First-principles data

PrSnGe [Cmcm, #63], (041) surface by r2SCAN+rVV10 -> work function 4.2 eV
BaPt₄As₆ [C2/c, #15], (010) surface by r²SCAN -> work function 4.3 eV
CeNi₂Si₂ [I4/mmm, #139], (112) surface by r²SCAN -> work function 3.9 eV
Mo4N3 [C2/m], (100) surface by r²SCAN -> work function 5.3 eV
Nb₃C₂ [C2/m, #12], (201) surface by r²SCAN -> work function 3.2 eV
ThNiAl [P6̄2m, #189], (101̄0) surface, spin-unpolarized by r²SCAN -> work function 2.9 eV